First-principles data

## Ru(0001) surface with a monolayer of hydrogen adsorbed at fcc hollow sites, reacted SiMe2(NMe2)2 (turned into C6H19N2Si (with H from the slab, with no bond to the surface)), at a coverage of 0.99/nm²
r²SCAN on r²SCAN+rVV10 geometries results
remark: other products may be lower
work function Φ of the adsorbate/substrate system: 2.41 eV